First-principles data

[DFT-PBE] Ag2S in Cmcm, N substituting for S, 1 in 8: substitution energy = 3.3 eV
[DFT-PBEsol] Sc₂ZnSnO₆ in R3, vanadium-for-Sn substitution, 1 out of 4 (remark: doubtful): substitution energy = -1.9 eV
[PET-MAD-S 1.6 (machine-learned potential)] Hf₃CN₂ in P3̄m1, Si-for-C substitution, 1 out of 4: substitution energy = 3.9 eV
[r2SCAN+rVV10] ZnWO4 in P2/c, N substituting for O (2-fold site), 1 in 16 (remark: doubtful: it includes the strain energy of another functional's geometry): substitution energy = 4.9 eV
[PET-OMat-S+D3(BJ) (machine-learned potential)] γ-GaSe in R3m, Sb substituting for Se (site 1 of 2), under -1% of biaxial strain in the (0001) plane, 1 in 14: substitution energy = 1.9 eV
[DFT-PBE] SnGe₃ in P3m1, P-for-Ge substitution (site 3 of 9), 1 out of 27 (remark: doubtful: it includes the strain energy of another functional's geometry): substitution energy = 0.5 eV
[DFT-r2SCAN] BAs, C substituting for As in a sheet, 1 in 16 (remark: doubtful: it includes the strain energy of another functional's geometry): substitution energy = 0.8 eV
[DFT-r2SCAN] Ga₄Al₃As₇ in R3m, Cd-for-Al substitution (site 2 of 3), 1 out of 9: substitution energy = 1.6 eV
[PET-OMat-S (machine-learned potential)] α-cadmium sulfate in Pmn2₁, Ag-for-Cd substitution, 1 out of 4: substitution energy = 2.9 eV
[SevenNet-0 (machine-learned potential)] ThTiB4 in Cmmm, La substituting for Th, 1 in 4: substitution energy = 0.8 eV
[DFT-PBEsol] HgBa₂CuO₄ in P4/mmm, Y-for-Ba substitution, 1 out of 8: substitution energy = -1.7 eV
[revPBE] In₂Ga₃AlN₆ in P3m1, P-for-N substitution (site 6 of 6), 1 out of 24 (remark: doubtful: it includes the strain energy of another functional's geometry): substitution energy = 1.5 eV
[DFT-PBEsol] InGaAl₂N₄ in P4̄2m, Ge-for-Ga substitution, biaxial ε∥ = +1% on (001), doping level 1/4 (remark: doubtful): substitution energy = 1.8 eV
[DFT-PBE] GaSb in R3m, Hg substituting for Ga, under -1.5% of biaxial strain in the (111) plane, 1 in 16 (remark: doubtful): substitution energy = 0.8 eV
[SevenNet-l3i5 (machine-learned potential)] NbCrAlC in P6₃mc, Cl-for-C substitution, 1 out of 8: substitution energy = 1.5 eV
[DFT-PBE] δ-molybdenum mononitride in P6₃mc, Ru-for-Mo substitution (site 2 of 2), 1 out of 16: substitution energy = 1.9 eV